Computed values

Within DFT-HSE06, B substituting for C in Nb3Al2C (space group P4132) (1 in 4) is found to have a calculated HOMO-LUMO energy gap ΔE_HL of 0.000 eV.
Within HSE03, a N-on-O substitution (3-fold site) in a sheet of MnTeMoO6 (site fraction 1/24) (remark: not the ground state) is found to have a calculated HOMO-LUMO energy gap ΔE_HL of 1.069 eV, a total spin moment per cell of 19 Bohr magnetons and a largest single-site spin moment (m_max) of 4.348 Bohr magnetons.
Within sX-LDA, a neutral Al-on-Ga antisite (site 3 of 3) in ordered Ga0.5Al0.5P0.5Sb0.5 (space group #156) (supercell of 48 atoms) is found to have a calculated HOMO-LUMO energy gap ΔE_HL of 0.000 eV.
Within DFT (LDA), Ga substituting for Sn in SnGe7 (space group P-4m2) (1 in 4) is found to have a calculated HOMO-LUMO energy gap ΔE_HL of 0.000 eV.
Within DFT-PBEsol, a Zn-on-Pd substitution in ZrPdSi (space group #62) (site fraction 1/8) is found to have a calculated HOMO-LUMO energy gap ΔE_HL of 0.000 eV.
Within DFT (LDA), a Co-on-Cu substitution in CaCuAs (space group #157) (site fraction 1/9) is found to have a calculated HOMO-LUMO energy gap ΔE_HL of 0.000 eV.
Within DFT-r2SCAN, Pd substituting for Ge in Ge (space group P-3m1) (1 in 36) is found to have a calculated HOMO-LUMO energy gap ΔE_HL of 0.000 eV.
The neutral Cl self-interstitial in Na3InCl6 (space group #146) (supercell of 30 atoms) was studied in DFT-r2SCAN, where its calculated HOMO-LUMO energy gap ΔE_HL equals 1.420 eV.